DFT results

Na2PtAl3O6 (R-3m, no. 166); r²SCAN; photon-energy span of the optically clear window above the lowest-lying plasmon mode 0.00 eV; energy width of the hyperbolic regime 1.10 eV; chroma 9; CIE 1976 lightness (L*) 40; red–green coordinate a* 3; b* (yellowness/blueness) -9
cubic perovskite BTO; r²SCAN+rVV10; bulk modulus 186 GPa; vs experiment: bulk modulus 200 GPa (cubic perovskite)
half-Heusler ZrPtPb, temperature: 900, bands: hse06, carriers: holes, doping: 19; strained cells' stresses (r²SCAN); longitudinal elastic constant supplied to AMSET 212 GPa
BaB2C8 (Cc, no. 9); HSE06; mean atomic volume 13.3 Å³ per atom
MgZrN2 (P3m1, no. 156); HSE06; formation energy -1.39 eV atom⁻¹
HfTi2VCN3 (P4/mmm, no. 123); r²SCAN; calculated energy band gap 0.00 eV
CsRhTe2 (R-3m, no. 166), carriers: electrons; full matrix elements in PBEsol, on HSE06's bands; electron mobility μe (full matrix elements) 930 cm²/Vs
zincblende manganese(II) selenide (F-43m, no. 216); Meep, on r²SCAN+rVV10 with the gap of HSE06; 193 nm extinction ratio as a wire-grid polarizer 31.4 dB; TM transmittance of the wire-grid polarizer at 193 nm 30 %
TiV2O7 (Pa-3, no. 205); a fit to the RPA's screening (on r²SCAN's bands); screening wavenumber 1.18 Å⁻¹
MoSeS (P-6m2); r²SCAN+D4; net magnetic moment μ 0.00 μB/atom
BaCd2As2 (I4/mmm, no. 139), carriers: both; HSE06 with spin-orbit coupling where it matters, averaged at 300 K, over all directions; ⟨mh*⟩ (HSE06) 0.15 m_0
RbScO2 (P63/mmc, no. 194); HSE06; calculated smallest valence-to-conduction band separation at the same k-point 5.56 eV
Ca2MgPd2 (Immm, no. 71); r²SCAN, for the best-conducting or the mean polarisation (remark: above a zero of ε1 at 2.38 eV that is too damped to count); energy of the lowest-lying plasmon mode for the most conducting or the mean polarization 7.43 eV
Al6O3(PO4)4 (C2, no. 5); r²SCAN; formation energy -2.90 eV atom⁻¹
Bi4Sn7Te13 (P-1); HSE06 (remark: without spin-orbit coupling); calculated energy band gap 0.36 eV
LuTiO3 (Pnma); r²SCAN+U; modulus of rigidity (G) 75 GPa; modulus of elasticity 199 GPa
titanium trialuminide (TiAl3) (I4/mmm, no. 139); r²SCAN; principal plasma energy ratio ħω_p,mid/ħω_p,max 1; solar absorptance αs (flat surface) 45 %; visible light transmission (VLT) at 10 nm film thickness 16 %; plasmonic FOM (−Re ε/Im ε) at 350 nm 0.00; R at 350 nm 51 %; reflectivity difference ΔR between polarisations at λ = 350 nm 8 points
Cu2ZnNiTe4 (I-42m), wavelength: 633, thickness: 10; r²SCAN+rVV10; minimum plasma frequency over polarization directions 1.98 eV; principal plasma energy ratio ħω_p,mid/ħω_p,max 0.75; photon-energy span of the optically clear window above the lowest-lying plasmon mode 0.00 eV; R at 633 nm 61 %; plasmonic FOM (−Re ε/Im ε) at 633 nm 1.23; CIE 1976 lightness (L*) 69
Mo2CCl2 (P-3m1, no. 164); HSE06+D3; formation energy -0.51 eV atom⁻¹
Cu2ScO4 (C2/c, no. 15); r²SCAN+U; net magnetic moment μ 0.00 μB/atom
caesium tantalate (CsTaO3) (Pbcm, no. 57); PBE0; formation energy -2.56 eV atom⁻¹
magnesium antimonide (Mg3Sb2) (P2/m, no. 10), temperature: 300; Boltzmann equation in PET-MAD, on a structure that the potential relaxed and DFT didn't; average lattice thermal conductivity at 300 K from the Boltzmann transport equation with a machine-learned potential 0.58 W/(m·K); maximum directional lattice thermal conductivity κ_lat at T = 300 K (BTE with MLIP force constants) 0.83 W/(m·K); κL along the lowest-κ direction at 300 K (MLIP, BTE) 0.39 W/(m·K); κL,max/κL,min at 300 K (MLIP, BTE) 2.12; MLIP-BTE average κ_lat at 300 K with no isotope scattering 0.59 W/(m·K); phonon ⟨Γ/ω⟩ at 300 K (MLIP, BTE) 7.66 %; vs experiment: Mg3Sb2 (P-3m1): thermal conductivity 1.4 W/(m K) (300 K, lattice part, undoped p-type, approximate)
ZrSi2 (Cmcm); r²SCAN; formation energy -0.66 eV atom⁻¹; vs experiment: formation enthalpy -159.4 kJ/mol (orthorhombic, 298 K)
VO2 (C2/m), (20-1) surface; r²SCAN; surface energy σ 0.39 J/m2